crystal  symmetry  method  result
CuSbOSe  No. 26  DFT-r2SCAN  electron mass (along a) 0.42 m_e; electron mass (along b) 0.62 m_e; electron mass (along c) 0.85 m_e
Cu2AgGa8  No. 12  DFT-r2SCAN  resistivity times mean free path along worst axis 13.3 ×10⁻¹⁶ Ω m²